First-principles data

1. a-InGaZnO4 (cooling rate 3 K/ps), O atom (bonded to 3 Ga at 1.84 to 1.89 Å), quenched structure 7, no defects: LAK on r2SCAN geometries (remark: such values missed their lab check; a learned potential made the glass) C_Q (e²qQ/h) of ¹⁷O 4.71 MHz